| crystal | system | method | remark | result |
|---|---|---|---|---|
| amorphous Ga-Zn mixed oxide with a molar Ga-to-Zn ratio of 1:5 | O atom (bonded to 1 Ga and 3 Zn at 1.83 to 2.18 Å), no defects, quench #1 | LAK on r²SCAN geometries | such values missed their lab check; a learned potential made the glass | quadrupole coupling C_Q of ¹⁷O -2.80 MHz |
| amorphous Ga2O3 | O atom (bonded to 3 Ga; to 4 Ga without the defect; 2.13 Å from the defect) at an O vacancy holding one H (charge +1; as H on metal; the missing O was bonded to 3 Ga; nearest metals Ga at 1.9 Å, Ga at 2.2 Å, Ga at 2.3 Å, Ga at 3.3 Å and Ga at 3.7 Å) | HSE06 on r²SCAN geometries | such values missed their lab check; a learned potential made the glass | quadrupole coupling C_Q of ¹⁷O 5.91 MHz |
| amorphous In-Zn mixed oxide with a molar In-to-Zn ratio of 5:1 | O atom (bonded to 3 In; 2.82 Å from the defect) at an O vacancy (charge +2; the missing O was bonded to 3 In; nearest metals In at 2.0 Å, In at 2.3 Å, In at 2.7 Å, In at 3.2 Å and In at 3.3 Å) | HSE06 on r²SCAN geometries | such values missed their lab check; a learned potential made the glass; the sign means little, as η is near 1 | quadrupole coupling C_Q of ¹⁷O 2.87 MHz |
| a-InGaZnO4 obtained at a quenching rate of 3 K ps⁻¹ | O atom (bonded to 1 In, 1 Ga and 2 Zn; 3.06 Å from the defect) at interstitial H (charge +1; as a hydroxyl; nearest metals In at 2.6 Å, Zn at 2.6 Å, In at 2.6 Å, Ga at 2.7 Å and Zn at 2.9 Å) | HSE06 on r²SCAN geometries | such values missed their lab check; a learned potential made the glass; includes a lasting rearrangement of the glass | quadrupole coupling C_Q of ¹⁷O 3.19 MHz |
| amorphous In-Zn mixed oxide with a molar In-to-Zn ratio of 1:3 | O atom (bonded to 1 In and 3 Zn; 2.82 Å from the defect) at an O vacancy (charge 0; the missing O was bonded to 1 In and 3 Zn; nearest metals Zn at 1.7 Å, In at 1.9 Å, Zn at 1.9 Å, Zn at 2.2 Å and Zn at 3.0 Å) | r²SCAN | such values missed their lab check; a learned potential made the glass; it may ionize in a larger cell | quadrupole coupling C_Q of ¹⁷O 3.14 MHz; field-gradient asymmetry η 0.48 |
| amorphous Ga-Zn mixed oxide with a molar Ga-to-Zn ratio of 5:1 | O atom (bonded to 2 Ga and 1 Zn; 3.46 Å from the defect) at interstitial H (charge -1; as a hydroxyl; nearest metals Ga at 2.4 Å, Ga at 2.4 Å, Zn at 2.9 Å, Ga at 2.9 Å and Ga at 3.3 Å) | r²SCAN | such values missed their lab check; a learned potential made the glass; metals trap two of the electrons, and in HSE06 such forms are almost never as stable as charge +1 | quadrupole coupling C_Q of ¹⁷O 5.89 MHz; field-gradient asymmetry η 0.35 |
| amorphous 2:1:2 indium-gallium-zinc oxide | O atom (bonded to 1 In, 1 Ga and 3 Zn at 1.95 to 2.46 Å), no defects, quench #3 | r²SCAN | such values missed their lab check; a learned potential made the glass | quadrupole coupling C_Q of ¹⁷O 2.61 MHz; field-gradient asymmetry η 0.82 |
| amorphous In-Ga-Zn oxide (In:Ga:Zn = 2:2:1) | O atom (bonded to 2 In and 2 Zn; 3.12 Å from the defect) at interstitial H (charge -1; as H on metal; nearest metals In at 1.8 Å, Ga at 1.9 Å, Zn at 3.3 Å, In at 3.4 Å and In at 3.4 Å) | LAK on r²SCAN geometries | such values missed their lab check; a learned potential made the glass; usually not the lowest form at this charge; includes a lasting rearrangement of the glass | quadrupole coupling C_Q of ¹⁷O 2.15 MHz |
| amorphous 2:1:1 indium-gallium-zinc oxide | O atom (bonded to 2 In and 1 Ga; 3.59 Å from the defect) at an O vacancy (charge 0; the missing O was bonded to 4 In; nearest metals In at 1.9 Å, In at 2.2 Å, In at 2.6 Å, In at 2.7 Å and Zn at 3.2 Å) | r²SCAN | such values missed their lab check; a learned potential made the glass | quadrupole coupling C_Q of ¹⁷O 5.78 MHz; field-gradient asymmetry η 0.46 |
| amorphous In-Ga oxide (In:Ga = 2:1) | O atom (neighbours Ga at 1.91 Å (which has 4 O), Ga at 1.98 Å (5 O), In at 2.27 Å (6 O), In at 2.40 Å (3 O); 2.51 Å from the defect) at an O vacancy holding one H (charge -1; as H on metal; the missing O was bonded to 2 In and 1 Ga; nearest metals In at 1.4 Å, In at 1.9 Å, Ga at 2.2 Å, In at 3.4 Å and In at 3.4 Å) | r²SCAN | such values missed their lab check; a learned potential made the glass; metals trap two of the electrons, and in HSE06 such forms are almost never as stable as charge +1 | quadrupole coupling C_Q of ¹⁷O -4.43 MHz; field-gradient asymmetry η 0.59 |
| amorphous In-Ga-Zn oxide (In:Ga:Zn = 1:3:2) | O atom (bonded to 2 In, 1 Ga and 1 Zn at 2.00 to 2.24 Å), defect-free, quenched sample 2 | r²SCAN | such values missed their lab check; a learned potential made the glass | quadrupole coupling C_Q of ¹⁷O -3.17 MHz; field-gradient asymmetry η 0.57 |
| amorphous In-Ga oxide (In:Ga = 1:1) | O atom (neighbours Ga at 1.83 Å (which has 4 O), Ga at 1.92 Å (4 O), In at 2.12 Å (5 O); 3.94 Å from the defect) at an O vacancy (charge +2; the missing O was bonded to 1 In and 2 Ga; nearest metals Ga at 1.7 Å, Ga at 1.8 Å, In at 2.1 Å, Ga at 3.0 Å and Ga at 3.2 Å) | LAK on r²SCAN geometries | such values missed their lab check; a learned potential made the glass | quadrupole coupling C_Q of ¹⁷O 4.99 MHz; field-gradient asymmetry η 0.45 |
| amorphous In2O3 | O atom (bonded to 4 In at 2.15 to 2.39 Å), defect-free, quenched sample 4 | HSE06 on r²SCAN geometries | such values missed their lab check; a learned potential made the glass | quadrupole coupling C_Q of ¹⁷O 3.56 MHz |
| amorphous In-Ga-Zn oxide (In:Ga:Zn = 3:1:2) | O atom (bonded to 2 In, 1 Ga and 1 Zn; 2.66 Å from the defect) at interstitial H (charge +1; as a hydroxyl; nearest metals Ga at 2.4 Å, In at 2.6 Å, In at 2.6 Å, Zn at 2.7 Å and In at 2.8 Å) | r²SCAN | such values missed their lab check; a learned potential made the glass | quadrupole coupling C_Q of ¹⁷O -2.28 MHz; field-gradient asymmetry η 0.63 |
| amorphous 4:2:3 indium-gallium-zinc oxide | O atom (bonded to 1 In, 1 Ga and 2 Zn; 3.48 Å from the defect) at interstitial H (charge -1; as a hydroxyl; nearest metals Zn at 2.5 Å, In at 2.7 Å, In at 2.7 Å, In at 2.9 Å and Ga at 3.1 Å) | r²SCAN | such values missed their lab check; a learned potential made the glass; it may ionize in a larger cell; metals trap two of the electrons, and in HSE06 such forms are almost never as stable as charge +1 | quadrupole coupling C_Q of ¹⁷O 2.34 MHz; field-gradient asymmetry η 0.89 |
| amorphous 3:1:1 indium-gallium-zinc oxide | O atom (bonded to 2 In, 1 Ga and 1 Zn; 3.06 Å from the defect) at an O vacancy (charge 0; the missing O was bonded to 2 In and 2 Zn; nearest metals In at 1.7 Å, Zn at 2.1 Å, In at 2.2 Å, Zn at 2.6 Å and Ga at 3.2 Å) | HSE06 on r²SCAN geometries | such values missed their lab check; a learned potential made the glass | quadrupole coupling C_Q of ¹⁷O 1.82 MHz |